Computed values

Task: estimate the r2SCAN+rVV10 result for Cs3Pm2BiS6 [C2/m].
Answer: Bader partial charge averaged over Cs sites 0.79 e, Bader partial charge averaged over Pm sites 1.96 e, Bader partial charge averaged over Bi sites 1.38 e and Bader partial charge averaged over S sites -1.28 e